formula & theory & cell parameter a [Å] & c-axis lattice parameter [Å] & observed \\
\hline
rutile (titanium(IV) oxide) & vdW-DF-cx & 4.598 & 2.948 & a = 4.58 Å (rutile) \\